DFT results

Ca₂Pt₂Ge in C2/c, #15, r2SCAN-relaxed structure, b < c < a | r2SCAN + Boltzmann transport with a constant relaxation time (remark: this method missed its lab check on Hall coefficients for a constant mean free path; the mean Hall coefficient's sign depends on the scattering that is assumed; so anisotropic that a polycrystal's value can lie far from the mean) | ordinary Hall coefficient R_0 in the weak-field limit at 295 K, averaged over directions (negative for electron-like carriers) 0.383 ×10⁻¹⁰ m³/C